First-principles data

Within r²SCAN+rVV10//rev-vdW-DF2, the reaction SiBr3Cl* → SiBr2Cl* + Br* on Si-terminated tetragonal WSi2(112) (remark: not checked against measurements) is found to have a ΔE of reaction with adsorbates at infinite separation of -1.78 eV.

Within optB88-vdW//rev-vdW-DF2, *AlH → *Al + *H on the mixed Al/Sc-terminated Al<sub>3</sub>Sc(111) surface (remark: this method puts whole depositions too far uphill) is found to have a ΔE of reaction with adsorbates at infinite separation of -0.23 eV.